Computed values

CuSBr [P-3m1] by r2SCAN+rVV10 -> resistivity times mean free path along worst axis 68.9 ×10⁻¹⁶ Ω m²
Mn3Fe5 intermetallic [Pmm2] by r2SCAN meta-GGA -> resistivity times mean free path along worst axis 48.7 ×10⁻¹⁶ Ω m²